First-principles data

Task: estimate the HSE06 result for rhombohedral CsLaTl<sub>2</sub>I<sub>6</sub> (cesium lanthanum thallium iodide) [R3].
Answer: computed smallest direct gap 4.003 eV

Q: What does r2SCAN give for monoclinic BiAlS<sub>3</sub> (bismuth aluminum sulfide) [P2<sub>1</sub>/m]?
A: The hole mass (harmonic mean over directions) is 0.507 m_e.